Calculated properties

At the HSE level, the (101) surface of Cs2TlBr5 [Pnma] (ending in CsTlBr over Br, from the bulk band edges) shows an electron affinity (EA) of 4.40 eV.
At the r2SCAN+rVV10 level, the (10-1) Ba4 Br2 Si3 surface [P21/c] (outermost layer Ba, subsurface Ba and Br, from the bulk band edges) shows an electron affinity (EA) of 1.48 eV.
According to HSE, the (010) alpha-Mg2SiO4 surface (outermost layer a half layer of Mg, subsurface O, from the bulk band edges) has an electron affinity (EA) of 1.10 eV.
At the HSE level, the (001) surface of SrGe2F6 [C2/m] (ending in Ge over F, from the bulk band edges) shows an electron affinity (EA) of 1.94 eV.
According to r²SCAN, the (101) Nb1 O5 V1 surface [Pnma] (outermost layer a half layer of O, subsurface Nb, from the bulk band edges) has an electron affinity (EA) of 6.50 eV.
According to r²SCAN, the (001) surface of BaAl4O7 [C2/c] (ending in O over O and Al2O, from the bulk band edges) has an electron affinity (EA) of 1.69 eV.
At the HSE level, the (110) Cd1 Cu2 Ge1 S1 Se3 surface [Cm] (outermost layer a half layer of Cd, subsurface Se, from the bulk band edges) shows an electron affinity (EA) of 4.30 eV.
At the r²SCAN level, the (110) surface of FeCr2Se4 [C2/m] (ending in half a plane of Fe over Se, from the bulk band edges) shows an electron affinity (EA) of 5.05 eV.
According to HSE, the (100) double perovskite Sr2CrNbO6 surface (outermost layer CrNbO4, subsurface Sr2O2, from the bulk band edges) has an electron affinity (EA) of 2.63 eV.
At the HSE level, the (001) surface of YAgHfS4 [Imma] (ending in Hf2S4 over Ag, from the bulk band edges) shows an electron affinity (EA) of 4.60 eV.
At the HSE level, the (11-4) Mn1 Te5 Zn4 surface [Cm] (outermost layer Mn1 Te5 Zn4, subsurface Mn1 Te5 Zn4, from the bulk band edges) shows an electron affinity (EA) of 3.26 eV.
According to HSE, the (001) pseudo-scheelite CsReO4 surface (outermost layer 2 O, subsurface Cs, from the bulk band edges) has an electron affinity (EA) of 2.18 eV.